According to PBEsol on r2SCAN+rVV10 geometries, the 7-cation-layer free-standing (0001) slab of hexagonal wurtzite ZnO (P63mc) (2×2 cell, with 2 × (OH⁻ added on the positive face and H⁺ added on the negative face), doped with 1 Ga for Zn and 1 N for O per 36 Å² cell, dopants in the outermost cation layer at the polarization's negative face) (remark: the same calculation in r2SCAN+rVV10 missed its lab check) has a ΔE_seg(Ga) relative to the middle of the film, < 0 if favorable of -1.151 eV per Ga.